Computed values

* LaAg2SnGe(100) [I4mm, tetragonal], slab thickness = 6.6 Å: PET-OMAD-S (machine-learned potential) γ_surf 1.00 J/m^2
* Zn2SiF8(100) [C2/m, monoclinic], slab thickness = 8.7 Å: PBEsol γ_surf 0.50 J/m^2
* SrRhGa3 [I4mm], (100) surface, 6.5 Å film: r2SCAN γ_surf 0.97 J/m^2
* HfRuSi(100) [Pnma, orthorhombic], slab thickness = 15.9 Å: PET-OMAD-S (machine-learned potential) γ_surf 2.61 J/m^2
* Ca2Pd3(110) [Cmce, orthorhombic], slab thickness = 4.7 Å: PET-OMat-S (machine-learned potential) γ_surf 0.99 J/m^2
* Hf3Zr2C5(110) [I4/mmm, tetragonal], slab thickness = 4.6 Å: HSE06 (remark: doubtful: it includes the strain energy of another functional's geometry) γ_surf 1.85 J/m^2
* Nb5Ni(010) [Cmmm, orthorhombic], slab thickness = 13.2 Å: PBEsol γ_surf 2.58 J/m^2
* Cs4IrO4(010) [C2/m, monoclinic], slab thickness = 13.3 Å: PBEsol γ_surf 0.44 J/m^2
* Hf3Se4(001) [C2/m, monoclinic], slab thickness = 11.8 Å: PET-OMat-S (machine-learned potential) γ_surf 1.19 J/m^2
* Cd3HgSeTe3(010) [Cm, monoclinic], slab thickness = 4.5 Å: HSE06 γ_surf 0.16 J/m^2
* K5AuCl4 [C2/m], (100) surface, 12.9 Å film: r2SCAN γ_surf 0.35 J/m^2
* AgCdInS3(010) [Cm, monoclinic], slab thickness = 8.1 Å: LDA (remark: doubtful: it includes the strain energy of another functional's geometry) γ_surf 0.54 J/m^2
* FeAlGe [P4/nmm], (001) surface, 16.4 Å film: r²SCAN+rVV10 γ_surf 1.69 J/m^2
* Cs2SnHg2Te4(100) [C2/m, monoclinic], slab thickness = 8.1 Å: HSE06 γ_surf 0.15 J/m^2
* Ba2Sr6Ca(001) [C2/m, monoclinic], slab thickness = 11.9 Å: HSE06 (remark: doubtful: it includes the strain energy of another functional's geometry) γ_surf 0.38 J/m^2
* V3Rh2Pt(110) [P4/mmm, tetragonal], slab thickness = 3.8 Å: PET-MAD-S 1.6 (machine-learned potential) γ_surf 2.64 J/m^2
* RhPt3(111) [Pm-3m, cubic], slab thickness = 4.5 Å: LDA (remark: doubtful: it includes the strain energy of another functional's geometry) γ_surf 2.26 J/m^2
* Ti4MnRh3(110) [P4/mmm, tetragonal], slab thickness = 8.4 Å: PET-OMat-S (machine-learned potential) γ_surf 2.00 J/m^2
* Ag2GeS2Te [Imm2], (100) surface, 8.3 Å film: SevenNet-0 (machine-learned potential) γ_surf 0.20 J/m^2
* Zr2PdAl3 [P63/mmc], (10-10) surface, 4.6 Å film: EAM (force field) γ_surf 1.27 J/m^2
* ScNbCo2Sb2(010) [Pmn2_1, orthorhombic], slab thickness = 8.4 Å: r²SCAN+rVV10 γ_surf 2.26 J/m^2
* HfTiNbSi6(110) [Imm2, orthorhombic], slab thickness = 4.6 Å: r2SCAN γ_surf 1.49 J/m^2
* ScCrAs2(11-20) [R-3m, rhombohedral], slab thickness = 5.6 Å: SevenNet-l3i5 (machine-learned potential) γ_surf 1.02 J/m^2
* Ti3C(010) [Immm, orthorhombic], slab thickness = 12.5 Å: r2SCAN γ_surf 1.90 J/m^2
* AgCoF4(010) [Cmmm, orthorhombic], slab thickness = 14.5 Å: r2SCAN (remark: not the ground state) γ_surf 0.22 J/m^2
* Fe3Co4(101) [I4/mmm, tetragonal], slab thickness = 8.3 Å: AM05 (remark: doubtful: it includes the strain energy of another functional's geometry) γ_surf 3.22 J/m^2
* KCO2H [Cmcm], (100) surface, 11.7 Å film: BLYP (remark: doubtful: it includes the strain energy of another functional's geometry) γ_surf 0.20 J/m^2
* TiNb2CN2(110) [I4/mmm, tetragonal], slab thickness = 8.7 Å: r²SCAN+SOC (remark: doubtful: it includes the strain energy of another functional's geometry) γ_surf 1.57 J/m^2
* FeAl(001) [Imma, orthorhombic], slab thickness = 16.3 Å: r²SCAN+rVV10 γ_surf 1.91 J/m^2
* BaAuIn3(100) [I4mm, tetragonal], slab thickness = 7.1 Å: MACE-MPA-0 (machine-learned potential) γ_surf 0.52 J/m^2
* CsAcS2(11-20) [R3m, rhombohedral], slab thickness = 4.4 Å: PET-MAD-S 1.6 (machine-learned potential) γ_surf 0.56 J/m^2
* PbTe2(001) [Pnnm, orthorhombic], slab thickness = 7.1 Å: HISS+SOC (remark: doubtful: it includes the strain energy of another functional's geometry) γ_surf 0.26 J/m^2